Task: estimate the optB88-vdW//r2SCAN+rVV10 result for the reaction Hf(NO3)4 → Hf(NO3)3* + NO3* at a full inhibitor layer of aniline (bound by aniline + OH* → C6H6N* + H2O; 4.2 per nm²) on a-HfO2 (6.7 OH/nm²) (surface cell area 1.19 nm²) (remark: not checked against measurements; one patch of a glass that a learned potential made; other bonds change too).
Answer: energy of the adsorbed products relative to the separated reactants 1.03 eV

Task: estimate the rev-vdW-DF2//r2SCAN+rVV10 result for the reaction 2 PC6H6O3* → PC6H6O2* + PC6H5O3* + HO* at a full inhibitor layer of phenylphosphonic acid (bound by PhPO3H2 → PC6H6O3* + ½ H2; 4.5 per nm²) on clean TiN(100) surface (surface cell area 1.78 nm²) (remark: r2SCAN+rVV10 missed its lab check on layers' densities and losses; other bonds change too; the products may lie far above their lowest places).
Answer: reaction energy with products adsorbed 1.38 eV

Q: What does optB88-vdW//r2SCAN+rVV10 give for the reaction O-H* + Ru(tmm)(CO)3 → O-Ru(CO)3(tmm·H)* (Ru(tmm)(CO)3 = tricarbonyl(trimethylenemethane)ruthenium) at a full inhibitor layer of phenol (bound by phenol + OH* → C6H5O* + H2O; 4.1 per nm²), less one molecule per cell, on amorphous SiO2 with 4.1 OH per nm² (1.45 nm² cell) (remark: not checked against measurements; one patch of a glass that a learned potential made; the slab has a lower form)?
A: The energy of the adsorbed products relative to the separated reactants is 1.04 eV.

Task: estimate the r2SCAN+rVV10 result for the reaction [C4H9S]* + HfCl4 → Cl* + [C4H9S]HfCl3* at a full inhibitor layer of butanethiol (bound by BuSH → C4H9S* + ½ H2; 5.3 per nm²), less one molecule per cell, on 0.50 ML O/W(110) in the (2×1) phase (3-fold hollow sites) (surface cell area 1.70 nm²) (remark: not checked against measurements; the reference layer relaxed to a lower form).
Answer: energy of the adsorbed products relative to the separated reactants -0.98 eV and reaction energy between isolated reactants and isolated products 1.32 eV